* one N atom replacing one O atom in a-InGaZnO4 at a reduced density of 4.75 g/cm³, O site with d(O–Zn) = 2.06 Å and d(O–In) = 2.07, 2.09 Å in the defect-free cell: r2SCAN (remark: a learned potential made the glass; not checked against measurements, and a related check on crystals missed; a single hole may be bound too weakly; one site in one model) charge-state transition level (+1/0) under the CBM 1.03 eV, charge-state transition level (0/-1) under the CBM 0.39 eV, charge-state transition level (+1/0) referenced to the VBM 0.05 eV, charge-state transition level (0/-1) referenced to the VBM 0.69 eV